Computed values

crystal & case & functional & remark & lg of the substrate-to-substrate uptake rate ratio, Cu(111) divided by SiOCH, T = 150 °C & lg of the substrate-to-substrate uptake rate ratio, Cu(111) divided by SiOCH, T = 250 °C & lg of the substrate-to-substrate uptake rate ratio, Cu(111) divided by SiOCH, T = 350 °C \\
\hline
bare Cu(111) vs. methylated amorphous SiO$_2$ standing in for SiOCH, σ(Si-CH$_3$) = 2.8 nm⁻², σ(OH) = 1.4 nm⁻² & initial uptake of bis(cyclopentadienyl)ruthenium after the inhibitor butylphosphonic acid (100 Pa; a full layer wherever it stays), precursor partial pressure 10 Pa & transition-state theory on rev-vdW-DF2//r2SCAN+rVV10 (no better than guessing on published processes) & this method missed its lab check on sticking probabilities; first steps on ideal surfaces, not a film's selectivity; one patch of a glass that a learned potential made; the slab may have a lower form; this approach missed its lab check on selectivity; uptake on Cu(111) is rough & -22.8 & -18.4 & -15.3 \\